Calculations on HfNTa (P4/nmm, tetragonal) with HSE yield a theoretical energy band gap of 0.00 eV.
Calculations on tetradymite-type Bi2Te2Se (R-3m) (+1.5% uniaxial strain along [1-100]) with r2SCAN+D3(BJ)-ATM yield a theoretical minimum direct energy gap of 0.501 eV. Experimentally, Bi2Te2Se (R-3m) has a band gap of 0.3 eV (n-type).
With PET-OMAD-S (machine-learned potential), we obtain for ordered Ba1.5Ca0.5Mg (P4/mmm, tetragonal) a Hill-averaged shear modulus GH of 8.67 GPa, a polycrystalline Young's modulus (Hill) of 21.61 GPa, a second-order elastic constant C11 of 23.85 GPa, a second-order elastic constant C12 of 9.00 GPa, a second-order elastic constant C13 of 11.82 GPa and a second-order elastic constant C33 of 15.98 GPa.
With GW (G₀W₀@HSE06), we obtain for GaAlBP3 (P3m1) (+1.5% biaxial strain in the (0001) plane, other dimensions held) a theoretical energy band gap of 2.08 eV.
With GGA-PBEsol, we obtain for N4SeSr8 (F-43m, cubic) a highest Γ-point phonon frequency of the simulation cell of 407.1 cm⁻¹ and a VRH Poisson's ratio of 0.420.
With GGA-PBEsol, we obtain for AgAuBa2Sb2 (P-6m2, hexagonal) a density of states within about 0.2 eV of the Fermi energy of 0.097 states/eV per atom, a Hill-averaged shear modulus GH of 29.30 GPa, a polycrystalline Young's modulus (Hill) of 73.22 GPa, a second-order elastic constant C11 of 112.5 GPa, a second-order elastic constant C12 of 42.98 GPa and a second-order elastic constant C13 of 25.72 GPa.
Calculations on Ga2PtRhTi2 (P-6m2, hexagonal) ((0001) in-plane biaxial strain of +2.4%) with BLYP yield a volume of 16.3 Å³ per atom.
Calculations on BaAu2Ge2 (I4/mmm) with DFT-LDA yield a theoretical energy band gap of 0.00 eV.
Calculations on Ag4La (I4/mmm, tetragonal) with r²SCAN yield a formation energy of -0.19 eV atom⁻¹.
Calculations on CuP2Si (P-4m2, tetragonal) with HSE yield a density of states within about 0.2 eV of the Fermi energy of 0.277 states/eV per atom and a mean Fermi velocity ⟨vF⟩ of 5.821 10⁵ m/s.
Calculations on O3TiZr5 (P31m, trigonal) with r²SCAN yield a density of states within about 0.4 eV of the Fermi energy of 0.334 states/eV per atom, a highest Γ-point phonon frequency of the simulation cell of 426.7 cm⁻¹ and a mixing energy relative to Ti2O and Zr2O in the P-3m1 structure of 37.16 meV atom⁻¹.
With r²SCAN, we obtain for double perovskite AlNbO6Sr2 (+3% axial strain in the [111] direction) a theoretical minimum direct energy gap of 3.370 eV.